Task: estimate the PBEsol result for a Zn atom occupying an In lattice site in intermetallic Au₄InSn₂ [Pbam, orthorhombic] (1-in-4 replacement) (remark: doubtful).
Answer: density of states within about 0.4 eV of the Fermi level 0.322 states/eV per atom

Q: What does PBEsol give for zinc cadmium mercury telluride (Zn₃CdHg₄Te₈) [Cm, monoclinic]?
A: The formation energy is -0.2 eV/atom.

Q: What does r2SCAN give for an Au atom occupying a Pt lattice site in intermetallic HfPtNi₄ [F-43m, cubic] (1-in-4 replacement)?
A: The lattice constant a is 6.712 Å, the mean distance from the doped site to its 16 nearest neighbours is 2.825 Å and the change in volume per atom is 0.616 %.

Task: estimate the LDA result for intermetallic YLuNi₂In₄ [Amm2, orthorhombic].
Answer: density of states within about 0.4 eV of the Fermi level 0.466 states/eV per atom